Computed values

When C2H6N6 (P21/c, #14) is calculated with r²SCAN+rVV10, the nearest neighbours (H–N) is 1.02 Å, the nearest neighbours (C–H) is 1.09 Å, the nearest neighbours (N–N) is 1.28 Å and the nearest neighbours (C–N) is 1.34 Å.

When LiPSe2 (Cc, #9) is calculated with r2SCAN, the nearest neighbours (P–Se) is 2.22 Å and the nearest neighbours (Li–Se) is 2.74 Å.

When Sr3Rh2O7 (I4/mmm, #139) is calculated with r2SCAN, the nearest neighbours (Rh–O) is 1.95 Å and the nearest neighbours (Sr–O) is 2.44 Å.

We ran r²SCAN+rVV10 on La3PdN (P2/m, #10) and found that its nearest neighbours (La–N) is 2.54 Å and its nearest neighbours (La–Pd) is 2.93 Å.

We ran r2SCAN on TaVCo (Amm2, #38) and found that its nearest neighbours (V–V) is 2.38 Å, its nearest neighbours (V–Co) is 2.39 Å, its nearest neighbours (Co–Co) is 2.40 Å and its nearest neighbours (Ta–Co) is 2.80 Å.

We ran r2SCAN on Cu3Au3Zn8 (P-1) and found that its nearest neighbours (Cu–Zn) is 2.41 Å, its nearest neighbours (Zn–Zn) is 2.45 Å, its nearest neighbours (Au–Zn) is 2.56 Å and its nearest neighbours (Cu–Au) is 2.61 Å.

When Y4SnC2Bi (P-6m2, #187) is calculated with r2SCAN, the nearest neighbours (Y–C) is 2.48 Å, the nearest neighbours (Y–Sn) is 3.32 Å and the nearest neighbours (Y–Bi) is 3.33 Å.

We ran r²SCAN+rVV10 on TlAg2ReBr8 (P2/m, #10) and found that its nearest neighbours (Re–Br) is 2.51 Å, its nearest neighbours (Ag–Br) is 2.76 Å and its nearest neighbours (Tl–Br) is 2.94 Å.